DFT results

Compound, Space group, Case, Theory, Remark, Defect formation energy [eV]
Ti11Sb5, C2, "neutral N interstitial, 32-atom cell, Sb-rich", PET-OMat-S (machine-learned potential), -, -1.85
SnGe3Si2N8, C2/m, "neutral Ge vacancy (6-fold site), 28-atom cell, from the pure elements", MACE-MPA-0 (machine-learned potential), -, 5.74
K2CdSn, Cmcm, "neutral Sn vacancy, 32-atom cell, from the pure elements", PET-OMat-S+D3(BJ) (machine-learned potential), -, 1.43
KInSbH, "R3m, rhombohedral", "neutral vacant Sb site, 52-atom cell, from the pure elements", r²SCAN+D4, doubtful: it includes the strain energy of another functional's geometry, 2.50
Ti-Ta-Sn compound Ti2TaSn, "P42/mmc, tetragonal", "neutral vacant Ti site, 32-atom cell, from the pure elements", PET-OMAD-S (machine-learned potential), -, 1.98
barium gold zinc germanide Ba2Au4ZnGe3, "P-4m2, tetragonal", "neutral vacant Au site (site 1 of 3), 30-atom cell, from the pure elements", hybrid DFT (HSE06), doubtful: it includes the strain energy of another functional's geometry, 0.86
Hf-Co-Cu-Al compound Hf2CoCu3Al2, "P3m1, trigonal", "neutral vacant Hf site (8-fold site), 32-atom cell, from the pure elements", r²SCAN+SOC, doubtful: it includes the strain energy of another functional's geometry, 3.68
TeO3, "P6322, hexagonal", "neutral H at an interstitial site, 48-atom cell, O-rich", DFT (PBEsol), -, -1.44
Hf8C3N3S2, "P-3m1, trigonal", "neutral C antisite on the S site, 48-atom cell, from the pure elements", mBEEF, doubtful: it includes the strain energy of another functional's geometry, 2.02
Y2SiMoO8, C2, "neutral Mo-on-Y antisite (site 1 of 2), 24-atom cell, from the pure elements", DFT (r2SCAN), -, 7.01
W3MoC2, P2/m, "neutral C vacancy (site 2 of 4), 36-atom cell, from the pure elements", DFT (r2SCAN), -, 0.71
Ti2V8GeSi5, P1, "neutral Ti-on-V antisite (site 4 of 4), 32-atom cell, from the pure elements", DFT (PBEsol), doubtful: it relaxed to a cell whose proportions differ from the given one's by over 8%, -0.27
lanthanum copper phosphide La3Cu4P4, "Immm, orthorhombic", "neutral C at an interstitial site, 33-atom cell, from the pure elements", DFT (PBEsol), -, 2.50
Au-Ag-Zn compound AuAg14Zn, "Amm2, orthorhombic", "neutral Au antisite on the Ag site (site 6 of 7), 32-atom cell, from the pure elements", DFT (r2SCAN), -, -0.21
Zn8SSe7, "P1, triclinic", "neutral vacant Zn site (site 4 of 6), 32-atom cell, from the pure elements", DFT (PBEsol), -, 3.20
indium gallium arsenide In5Ga3As8, "P3m1, trigonal", "neutral As antisite on the Ga site, 32-atom cell, from the pure elements", r²SCAN+rVV10, doubtful: it includes the strain energy of another functional's geometry, 1.89